{"compound": "Ta4Zn5", "space_group": "I4/mmm", "method": "DFT (r2SCAN)", "average Bader charge of Ta [e]": 0.44, "average Bader charge of Zn [e]": -0.35}
{"compound": "TiCrPd14", "space_group": "P4/mmm", "method": "DFT (r2SCAN)", "average Bader charge of Ti [e]": 1.62, "average Bader charge of Cr [e]": 1.05, "average Bader charge of Pd [e]": -0.19}
{"compound": "Y2MgRh4Si3", "space_group": "P-4m2", "method": "DFT (r2SCAN)", "average Bader charge of Y [e]": 1.80, "average Bader charge of Mg [e]": 1.55, "average Bader charge of Rh [e]": -1.47, "average Bader charge of Si [e]": 0.24}
{"compound": "PaPt2Al", "space_group": "P63/mmc", "method": "DFT (r2SCAN)", "average Bader charge of Pa [e]": 1.92, "average Bader charge of Pt [e]": -1.88, "average Bader charge of Al [e]": 1.83}